Computed values

| Compound | Space group | Method | Remark | Result |
|---|---|---|---|---|
| CrWF6 | R-3 | r²SCAN+U | - | elastic stiffness constant C11 60.1 GPa; elastic stiffness constant C12 -0.8 GPa; elastic stiffness constant C13 32.3 GPa; elastic stiffness constant C33 72.8 GPa; elastic stiffness constant C44 53.7 GPa; elastic stiffness constant C14 -28.1 GPa |
| Sc2CF2 | P-3m1 | r²SCAN+rVV10 | - | elastic stiffness constant C11 282 GPa; elastic stiffness constant C12 82.0 GPa; elastic stiffness constant C13 71.5 GPa; elastic stiffness constant C33 60.1 GPa; elastic stiffness constant C44 84.6 GPa; elastic stiffness constant C14 11.0 GPa |
| SrNiIn5 | P4/mmm | DFT (r2SCAN) | - | elastic stiffness constant C11 99.3 GPa; elastic stiffness constant C12 32.6 GPa; elastic stiffness constant C13 30.5 GPa; elastic stiffness constant C33 90.8 GPa; elastic stiffness constant C44 20.4 GPa; elastic stiffness constant C66 37.0 GPa |
| antifluorite Rb2O | Fm-3m | r²SCAN+rVV10 | - | elastic stiffness constant C11 67.0 GPa; elastic stiffness constant C12 11.8 GPa; elastic stiffness constant C44 5.9 GPa |
| AgInSiS4 | I-4 | DFT (r2SCAN) | - | elastic stiffness constant C11 52.9 GPa; elastic stiffness constant C12 22.3 GPa; elastic stiffness constant C13 34.8 GPa; elastic stiffness constant C33 51.9 GPa; elastic stiffness constant C44 21.4 GPa; elastic stiffness constant C66 16.4 GPa |
| Pb2GeF8 | C2/m | DFT (r2SCAN) | elastically unstable | elastic stiffness constant C44 6.7 GPa; elastic stiffness constant C55 29.7 GPa; elastic stiffness constant C66 3.3 GPa; elastic stiffness constant C15 -5.4 GPa; elastic stiffness constant C25 16.0 GPa; elastic stiffness constant C35 -1.0 GPa |
| La3AuSi3 | Imm2 | DFT (r2SCAN) | - | elastic stiffness constant C11 122 GPa; elastic stiffness constant C12 56.9 GPa; elastic stiffness constant C13 53.0 GPa; elastic stiffness constant C22 116 GPa; elastic stiffness constant C23 43.6 GPa; elastic stiffness constant C33 141 GPa |
| VWSe2S2 | P-6m2 | r²SCAN+rVV10 | - | elastic stiffness constant C11 195 GPa; elastic stiffness constant C12 55.4 GPa; elastic stiffness constant C13 9.6 GPa; elastic stiffness constant C33 47.5 GPa; elastic stiffness constant C44 12.2 GPa |
| spinel MnSc2Se4 | - | DFT (r2SCAN) | - | elastic stiffness constant C11 85.7 GPa; elastic stiffness constant C12 53.7 GPa; elastic stiffness constant C44 30.6 GPa |
| CsKVS3 | C2/m | r²SCAN+rVV10 | - | elastic stiffness constant C46 -1.1 GPa |
| Sr3Ga3N5 | P-1 | DFT (r2SCAN) | - | elastic stiffness constant C44 61.8 GPa; elastic stiffness constant C55 47.3 GPa; elastic stiffness constant C66 54.9 GPa; elastic stiffness constant C14 -10.3 GPa; elastic stiffness constant C15 1.7 GPa; elastic stiffness constant C16 -5.7 GPa |
| Hf2TiTe4 | C2/m | r²SCAN+rVV10 | - | elastic stiffness constant C11 122 GPa; elastic stiffness constant C12 27.4 GPa; elastic stiffness constant C13 33.0 GPa; elastic stiffness constant C22 90.8 GPa; elastic stiffness constant C23 39.4 GPa; elastic stiffness constant C33 121 GPa |